First-principles data

calcite-type GaBO3 by r2SCAN meta-GGA -> E_f -2.3 eV per atom
ZrO2 (space group P42/nmc) by r2SCAN meta-GGA -> E_f -3.7 eV per atom [lab value: ZrO2 (monoclinic, P21/c): formation enthalpy = -1100.6 kJ/mol (298 K)]
CoReN2 (space group P-6m2) by r2SCAN meta-GGA -> E_f 0.0 eV per atom
Na4Al3Ge20 (space group Pm-3n) by r2SCAN+rVV10 -> E_f -0.1 eV per atom
Li2InGaTe2Se2 (space group C2) by r2SCAN+rVV10 -> E_f -0.9 eV per atom
CaAlSiBO6 (space group C2) by r2SCAN meta-GGA -> E_f -3.1 eV per atom
Mg2Zr3Sb3N (space group P63/mcm) by r2SCAN meta-GGA -> E_f -0.8 eV per atom
LiBiO2(OH)2 (space group C2/c) by r2SCAN+D4 -> E_f -1.3 eV per atom
GaCrO3 (space group C2/m) by r2SCAN meta-GGA -> E_f -2.3 eV per atom
CsHf16Si16Sb8Te8 (space group C2/m) by r2SCAN+rVV10 -> E_f -0.7 eV per atom
GdCu18In9Ga8O36 (space group P3m1) by r2SCAN meta-GGA -> E_f -1.4 eV per atom
Co47Si23BH (space group Pm) by r2SCAN meta-GGA -> E_f -0.3 eV per atom
AlSbO3 (space group R-3) by HSE06+D3 -> E_f -2.3 eV per atom
Be5SeS4 (space group R3m) by HSE06+D3 -> E_f -1.1 eV per atom
AlRhF6 (space group P21/c) by r2SCAN meta-GGA -> E_f -2.8 eV per atom
BaSc15C10 (space group Im-3m) by r2SCAN meta-GGA -> E_f -0.5 eV per atom